SiSb2 (Pa-3) was studied in PET-OMAD-S (machine-learned potential), where its ΔE<sub>f</sub> equals 0.2 eV per atom. Within PET-OMat-S (machine-learned potential), trigonal Cd<sub>2</sub>SeTe (No. 156) is found to have a ΔE<sub>f</sub> of -0.5 eV per atom. When Sb2S3 (amorphous, orange) is measured, the formation enthalpy is -36 kcal/mol (298 K). Within SCAN, monoclinic Sb<sub>2</sub>S<sub>3</sub> (No. 12) (remark: doubtful: it includes the strain energy of another functional's geometry) is found to have a ΔE<sub>f</sub> of -0.2 eV per atom. Within DFT (LDA), HgCd4S4Se (I-4m2) is found to have a ΔE<sub>f</sub> of -0.6 eV per atom. Within DFT (LDA), rhombohedral ScSbSeTe<sub>2</sub> (No. 160) is found to have a ΔE<sub>f</sub> of -0.8 eV per atom. hexagonal PbTaSe<sub>2</sub> (No. 187) was studied in PET-OMAD-S (machine-learned potential), where its ΔE<sub>f</sub> equals -0.7 eV per atom. MgCr2Se4 (Fd-3m) was studied in PW91 (remark: doubtful: it includes the strain energy of another functional's geometry), where its ΔE<sub>f</sub> equals -0.8 eV per atom. In the lab, Ga2O3 (monoclinic, C2/m) shows a formation enthalpy of -1089.1 kJ/mol (298 K). Within SevenNet-0 (machine-learned potential), post-perovskite Ga<sub>2</sub>O<sub>3</sub> is found to have a ΔE<sub>f</sub> of -1.6 eV per atom. rhombohedral Zn<sub>3</sub>GeO<sub>4</sub> (No. 160) was studied in DFT (LDA) (remark: doubtful: it includes the strain energy of another functional's geometry), where its ΔE<sub>f</sub> equals -1.5 eV per atom. Within DFT (LDA), monoclinic InSc<sub>2</sub>Y<sub>3</sub>N<sub>6</sub> (No. 8) (remark: doubtful: it includes the strain energy of another functional's geometry) is found to have a ΔE<sub>f</sub> of -1.8 eV per atom. cubic Cu<sub>2</sub>MgO<sub>4</sub> (No. 227) was studied in MACE-MPA-0 (machine-learned potential), where its ΔE<sub>f</sub> equals -1.2 eV per atom. orthorhombic WSb<sub>2</sub> (No. 58) was studied in TPSS (remark: doubtful: it includes the strain energy of another functional's geometry), where its ΔE<sub>f</sub> equals 0.4 eV per atom. Sn2PtTe6 (P-3m1) was studied in DFT-PBE (remark: doubtful: it includes the strain energy of another functional's geometry), where its ΔE<sub>f</sub> equals -0.2 eV per atom. Within DFT (LDA), TaVO5 (I4mm) (remark: doubtful: it includes the strain energy of another functional's geometry) is found to have a ΔE<sub>f</sub> of -2.7 eV per atom. Within PET-OMAD-S (machine-learned potential), tetragonal AlWN (No. 129) is found to have a ΔE<sub>f</sub> of -0.3 eV per atom. Within SCAN, AgSe (Fm-3m) (remark: doubtful: it includes the strain energy of another functional's geometry) is found to have a ΔE<sub>f</sub> of 0.0 eV per atom.